Ti$_3$NbAs$_5$ [Cm]
functional: r²SCAN+rVV10
mean atomic volume: 18 Å³/atom

Zr$_2$Ta$_8$Mn$_9$ [I4/mmm]
functional: r²SCAN
enthalpy of formation: -0.1 eV/atom

Co$_2$Al$_2$Si$_3$ [C2/m]
functional: r²SCAN
net magnetic moment μ: 0.0 Bohr magnetons per atom

η-Nb$_4$Ni$_2$C
functional: r²SCAN
mean atomic volume: 14 Å³/atom

Sc$_2$Mn$_5$ [P1]
functional: r²SCAN
maximum local magnetic moment: 3.82 Bohr magnetons
saturation magnetisation μ_0M_s: 0.00 T
magnitude of the spin polarization at the Fermi level: 0.00 %
energy gain of the FM state over the most stable alternative spin configuration: -198 meV per magnetic atom

Tb$_9$Er$_9$CrFe$_2$Te$_6$ [P-62m]
functional: r²SCAN
remark: 4f moments left out
net magnetic moment μ: 0.1 Bohr magnetons per atom

V3Mn2Fe [Pm]
functional: r²SCAN
enthalpy of formation: 0.0 eV/atom

SrTi3Ag5 [Pmma]
functional: r²SCAN
mean atomic volume: 20 Å³/atom

HfTiSbTe$_6$ [P-1], spin polarisation off
functional: r²SCAN+rVV10
mean atomic volume: 30 Å³/atom

Co4MnO5 [Imm2]
functional: r²SCAN+U
enthalpy of formation: -1.4 eV/atom

TaRh$_3$Ge$_3$ [P1]
functional: r²SCAN
D$_{calc}$: 10.36 g/cm3
energy above the convex hull of competing phases: 76 meV per atom
crystal binding energy relative to isolated atoms: 5.64 eV/atom
density of states at the Fermi energy: 0.23 per eV per atom

YFe$_3$ [R-3m]
functional: r²SCAN
shear modulus μ: 55 GPa
Young's modulus: 142 GPa